[r2SCAN+rVV10] bare Mo(110), MoO2Cl2 adsorbed on a full inhibitor layer of iodoethane (bound by EtI → C2H5* + I*; 2.6 per nm²), less one molecule per cell,, 1.54 nm² cell: shortest O–Mo distance between the molecule and the surface (O in the molecule, Mo in the surface) = 2.03 Å, nearest molecule-to-surface Mo-Mo distance = 2.57 Å, vertical position of the precursor's Mo atom relative to the topmost non-hydrogen atom of the unperturbed layer, positive above = -0.3 Å, adsorbate net charge from Bader analysis = -1.59 e
[rev-vdW-DF2//r2SCAN+rVV10] disordered RuO2 layer on Ru(0001), with 3.8 OH per nm² (a model of ruthenium's native oxide), reaction Mo(NMe2)4 → C8H23MoN4* + H* (by C-H scission; Mo(NMe2)4 = tetrakis(dimethylamido)molybdenum), 1.57 nm² cell (remark: not checked against measurements; a structure isn't fully relaxed; its electronic state is in doubt; one patch of a glass that a learned potential made): E(adsorbed products) − E(separated reactants), with the surface annealed = -2.58 eV
[r2SCAN+rVV10] amorphous HfO2 surface with an OH density of 6.7 nm⁻², reaction O-H* + Hf(OiPr)4 → O-Hf(OiPr)3* + iPrOH (Hf(OiPr)4 = tetraisopropoxohafnium), 2.39 nm² surface unit cell (remark: this method missed its lab check on barriers; one patch of a glass that a learned potential made): activation energy from the adsorbed state = 0.78 eV, apparent barrier (transition state vs. separated reactants) = -2.68 eV
[transition-state theory on optB88-vdW//r2SCAN+rVV10] bare (111) face of copper, tricarbonyl(trimethylenemethane)ruthenium adsorbed on a full inhibitor layer of HCOOH (bound by HCOOH → CHO2* + ½ H2; 6.7 per nm²), 1.48 nm² surface unit cell, gas-phase pressure of 10 Pa (remark: not checked against measurements; with estimated vibrations): log10 θ_mol,eq (fractional, non-reactive) at 250 °C = -8.5
[HSE06-D3(BJ)//r2SCAN+rVV10] Si0.5Ge0.5(100) with Si-OH and Ge-H on every dimer, zigzagging between the two sides of the row, reaction O-H* + MoCl5 → O-MoCl4* + HCl at a full inhibitor layer of (dimethylamino)trimethylsilane (bound by SiMe3(NMe2) + H* → SiC3H9* + C2H7N; 3.3 per nm²), less one molecule per cell,, 1.22 nm² surface unit cell (remark: not checked against measurements; one random arrangement of the alloy): reaction energy with the products still adsorbed, referenced to the separated reactants = -1.06 eV, reaction energy from the separated reactants to the separated products = -1.01 eV
[transition-state theory on rev-vdW-DF2//r2SCAN+rVV10] pristine (100) surface of TiN, reaction [C2H6N]* + Ru(cymene)(chd) → [C2H6N]Ru(cymene)* + chd (Ru(cymene)(chd) = (1,3-cyclohexadiene)(p-cymene)ruthenium) at a full inhibitor layer of bis(dimethylamino)dimethylsilane (bound by SiMe2(NMe2)2 → SiC4H12N* + C2H6N*; 1.1 per nm²), less one molecule per cell,, 1.78 nm² surface unit cell, gas-phase pressure of 10 Pa (remark: not checked against measurements; from a constrained structure, not a true saddle; its electronic state is in doubt; the final products' energy is unknown; with estimated vibrations): base-10 logarithm of the per-site net rate in s⁻¹ at 150 °C, assuming no competing reactions = -36.5, base-10 logarithm of the per-site net rate in s⁻¹ at 250 °C, assuming no competing reactions = -30.0, base-10 logarithm of the per-site net rate in s⁻¹ at 350 °C, assuming no competing reactions = -25.6
[transition-state theory on rev-vdW-DF2//r2SCAN+rVV10 (no better than guessing on published processes)] bare Mo(110) versus methylated amorphous SiO2 (a model of SiOCH), with 2.8 Si-CH3 and 1.4 OH per nm², initial uptake of Mo(CO)6 with no inhibitor, precursor at 10 Pa (remark: this method missed its lab check on sticking probabilities; first steps on ideal surfaces, not a film's selectivity; one patch of a glass that a learned potential made; the slab may have a lower form; this approach missed its lab check on selectivity; uptake on Mo(110) may be too high): base-10 logarithm of the uptake rate on Mo(110) relative to SiOCH at 150 °C = 14.6, base-10 logarithm of the uptake rate on Mo(110) relative to SiOCH at 250 °C = 12.5, base-10 logarithm of the uptake rate on Mo(110) relative to SiOCH at 350 °C = 11.0
[transition-state theory on rev-vdW-DF2//r2SCAN+rVV10] amorphous SiO2 surface with an OH density of 4.1 nm⁻², reaction [C2F3O2]* + HfCp(NMe2)3 → NMe2* + [C2F3O2]Hf(C5H5)(NMe2)2 (HfCp(NMe2)3 = (cyclopentadienyl)tris(dimethylamido)hafnium) at a full inhibitor layer of CF3COOH (bound by CF3COOH + OH* → C2O2F3* + H2O; 3.4 per nm²), less one molecule per cell,, 1.45 nm² surface unit cell, gas-phase pressure of 10 Pa (remark: not checked against measurements; one patch of a glass that a learned potential made; the slab has a lower form; with estimated vibrations): base-10 logarithm of the per-site net rate in s⁻¹ at 150 °C, assuming no competing reactions = -16.1, base-10 logarithm of the per-site net rate in s⁻¹ at 250 °C, assuming no competing reactions = -13.7, base-10 logarithm of the per-site net rate in s⁻¹ at 350 °C, assuming no competing reactions = -12.1
[transition-state theory on rev-vdW-DF2//r2SCAN+rVV10] W-terminated WC(0001), bare, reaction MoO2Cl2 → MoOCl* + O* + Cl* (in which further bonds part too), 0.88 nm² surface unit cell, gas-phase pressure of 10 Pa (remark: this method missed its lab check on sticking probabilities; a bond of the adsorbed molecule is much longer than in the gas; a lower path may exist; a lower, reacted state exists; a structure isn't fully relaxed; other bonds change too; with estimated vibrations): log10(k/s⁻¹) from the adsorbed state at 250 °C = 2.7
[transition-state theory on optB88-vdW//r2SCAN+rVV10] β-Si3N4(0001) with 6.0 OH and 6.0 NH per nm², carrying the product of O-H* + Ru(PhEt)(Et-chd) → O-Ru(PhEt)(Et-chd·H)*, reaction Ru(PhEt)(Et-chd·H)* + H2 → Ru(Et-chd·H)(H2)* + PhEt (with further changes of bonds), 1.50 nm² surface unit cell, gas-phase pressure of 10 Pa (remark: not checked against measurements; a lower path may exist; from a constrained structure, not a true saddle; other bonds change too; the ligand could probably leave far faster unaided; the slab has a lower form; with estimated vibrations): base-10 logarithm of the per-site net rate in s⁻¹ at 150 °C, assuming no competing reactions = -8.0, base-10 logarithm of the per-site net rate in s⁻¹ at 250 °C, assuming no competing reactions = -5.9, base-10 logarithm of the per-site net rate in s⁻¹ at 350 °C, assuming no competing reactions = -4.5, base-10 logarithm of the per-site net rate in s⁻¹ at 450 °C, assuming no competing reactions = -3.5
[r2SCAN+rVV10] pristine (100) surface of TiC, reaction Ru(dmbd)(CO)3 → C9H9O3Ru* + H* (by C-H scission; Ru(dmbd)(CO)3 = tricarbonyl(2,3-dimethylbutadiene)ruthenium), 1.21 nm² surface unit cell (remark: this method missed its lab check on barriers): activation energy from the adsorbed state = 1.45 eV, apparent barrier (transition state vs. separated reactants) = -0.67 eV
[transition-state theory on rev-vdW-DF2//r2SCAN+rVV10] clean CoSi2(111) surface with Si-Co-Si trilayer termination, reaction Hf(NMe2)4 → C8H23HfN4* + H* (by C-H scission; Hf(NMe2)4 = tetrakis(dimethylamido)hafnium) at a full inhibitor layer of aniline (bound by aniline → C6H6N* + H*; 3.6 per nm²), 1.10 nm² surface unit cell, gas-phase pressure of 10 Pa (remark: not checked against measurements; from a constrained structure, not a true saddle; with estimated vibrations): log10(k/s⁻¹) from the adsorbed state at 250 °C = -31.2